Calculated properties

r²SCAN+D3(BJ) predicts that a (110)-oriented surface of Zr₄AuIn₃ in No. 123 (d_slab = 8.8 Å) has a surface formation energy of 1.7 J/m2.
r2SCAN predicts that the (110) surface of WPd4Au in Pmmm (6.8 Å film) has an average nearest-neighbor distance of 2.659 angstrom, a film thickness (nucleus to nucleus) of 4.669 angstrom and a smallest interatomic separation of 2.605 angstrom.